According to transition-state theory with Eckart tunneling on ωB97M-V//ωB97X-D3(BJ), Al(CH3)2I + HI → Al(CH3)I2 + CH4 (gas-phase protonolysis) (remark: this method missed its lab check on rates) has a log10 of the rate constant in cm³ molecule⁻¹ s⁻¹ (100 °C, high-pressure limit) of -16.5, a log10 of the rate constant in cm³ molecule⁻¹ s⁻¹ (200 °C, high-pressure limit) of -15.8, a log10 of the rate constant in cm³ molecule⁻¹ s⁻¹ (300 °C, high-pressure limit) of -15.4 and a log10 of the rate constant in cm³ molecule⁻¹ s⁻¹ (400 °C, high-pressure limit) of -15.0.
According to rev-vdW-DF2, atomic N on the Co/Si-terminated CoSi(100) surface (the most weakly bound atom of an adsorbed layer of 10.3 N atoms/nm² (8 per cell), with the others left on the surface, most stable site) (remark: metastable, as a structure with another adatom moved lies over 1 eV lower) has a largest displacement of a host atom (in the cell, from all its N atoms together) of 1.19 Å and a strain energy of the host lattice (in the cell, from all its N atoms together) of 6.77 eV.
At the HSE06 on r²SCAN+rVV10 geometries level, antipolar orthorhombic (Pbca) Hf0.5Zr0.5O2 with Se on 3.12% of the anion sites (fully relaxed, single Hf16Zr16O62Se2 SQS) (remark: not checked against measurements) shows a calculated band gap (counting any defect levels) of 3.21 eV.
At the PBEsol on HSE06 geometries level, a complex of a Ga antisite on the As site and N substituting for As in zinc blende gallium arsenide (charge +1, spin 1/2, about C1 symmetry, nucleus: N with 4 Ga at 2.03 to 2.07 Å, part of the defect, 3.99 Å from the atom with the most spin) shows an isotropic ¹⁴N hyperfine coupling a of -0.23 MHz, an axial ¹⁴N hyperfine coupling b (A∥ = a + 2b) of 0.35 MHz, a quadrupole coupling eQVzz/h of ¹⁴N of -0.22 MHz and a net spin on the atom (in its Voronoi cell) of 0.004 electrons.
According to r²SCAN on rescaled PBEsol geometries, a suspended (111)-oriented film, 0.2 nm in thickness, of nickel (Ni) (Fm-3m) (1 monolayer) (remark: this method missed its lab check on elements' work functions) has a work function of 5.26 eV.
At the r²SCAN+rVV10 level, the reaction ZnEt2 → ZnEt* + Et* (dissociative adsorption) on bare Ti(0001) surface (lateral cell area of 1.19 nm²) (remark: may bind too weakly, as it quenches the slab's magnetism in r2SCAN+rVV10; r2SCAN+rVV10's magnetism here may be an artefact) shows a zero-point correction to the activation barrier (from the adsorbed state) of -0.09 eV and a zero-point correction to the adsorption energy before reaction of -0.03 eV.
According to LAK on r²SCAN geometries, an O atom (neighbours In at 2.06 Å (which has 5 O), In at 2.18 Å (6 O), In at 2.19 Å (5 O), In at 2.25 Å (5 O); 2.39 Å from the defect) at an O vacancy holding two H (charge 0; as two H on metals; the missing O was bonded to 4 In; nearest metals In at 1.9 Å, In at 2.1 Å, In at 2.4 Å, In at 2.6 Å and In at 3.4 Å) in amorphous ternary oxide containing indium and zinc in a mole ratio of 2 to 1 (remark: such values missed their lab check; a learned potential made the glass) has a quadrupole coupling C_Q of ¹⁷O of 1.81 MHz and a field-gradient asymmetry η of 0.57.
At the RPBE on r²SCAN geometries level, the recoil ejection of F from the surface of rearranged form of amorphous Al2O3 with F (kick along the outward normal to the F atom, which has 1 F-Al bond to the surface and is outermost, 1.11 nm² cell at 0 K) (remark: not checked against measurements; a learned potential made the glass) shows a frozen-atom removal energy (to take neutral F far away with every atom frozen) of 6.77 eV.
At the LAK ΔSCF on r²SCAN geometries level, an In atom (neighbours O at 2.12, 2.14, 2.15, 2.17 and 2.24 Å; H at 2.07 Å; nearest metal In at 3.18 Å; 2.07 Å from the defect) at an O vacancy holding two H (charge +2; as one H on metal and a hydroxyl; the missing O was bonded to 3 In; nearest metals In at 2.1 Å, In at 2.1 Å, In at 2.2 Å, In at 3.0 Å and In at 3.5 Å) in amorphous oxide with a metal composition of In:Ga:Zn = 4:1:1 (remark: not checked against measurements; a learned potential made the glass; the structure isn't a minimum in HSE06; without the cell's charged background, about 0.2 eV higher per unit of positive charge) shows a core-level In 3d binding-energy shift (relative to its element's mean in the defect-free film) of 0.24 eV.
At the LAK on r²SCAN geometries level, an O atom (bonded to 1 In and 2 Ga; 3.50 Å from the defect) at an O vacancy (charge 0; the missing O was bonded to 3 In and 1 Ga; nearest metals In at 1.7 Å, In at 2.0 Å, In at 2.4 Å, Ga at 2.4 Å and Ga at 3.4 Å) in amorphous ternary oxide containing indium and gallium in a mole ratio of 1 to 1 (remark: such values missed their lab check; a learned potential made the glass) shows a quadrupole coupling C_Q of ¹⁷O of 4.65 MHz.
According to r2SCAN, the Sb recoil in antimony telluride (Sb2Te3) (tetradymite, CN = 6 (Te), 140-atom cell, T = 0 K, r2SCAN+rVV10 cell parameters, knock-on direction ≈3° off [11-20] and 43° off the line to a bonded neighbour, straight path missing the Sb atom 4.3 Å ahead by 0.2 Å, E_PKA = 7.57 eV, single trajectory) (remark: not checked against measurements) has a potential energy over the perfect crystal's (at the trajectory's highest frame) of 5.91 eV.
At the B3LYP-D4/C-PCM level, the third intermediate in the aqueous cleavage of the Si-N bond of Si(NH2)2(OH)-NH2 (a cluster model of silicon nitride) by F⁻ (3 further explicit waters, etchant at 1 mol/L, associative path; at this point: adduct) shows a Si-N distance (bond to the leaving group) of 1.754 Å, a Si-F distance (new bond) of 1.722 Å and an angle between the new bond and the bond to the leaving group of 91 degrees.